Crystal	Symmetry	System	Method	Remark	Result
majindeite (Mg2Mo3O8)	-	beryllium substitutional on magnesium (4-fold site), 1 in 4	DFT (PBEsol)	doubtful: this method may have relaxed the cell to another structure than the given one	D(E) averaged from about 0.4 eV below to about 0.4 eV above EF 0.073 states/eV per atom
Fe15Ni	Pm-3m	neutral Fe vacancy (site 1 of 4), 32-atom cell	DFT (r2SCAN)	-	D(E) averaged from about 0.4 eV below to about 0.4 eV above EF 0.660 states/eV per atom; spin polarization ratio near the Fermi energy -59.13 %; largest atomic spin magnetic moment 2.953 μ_B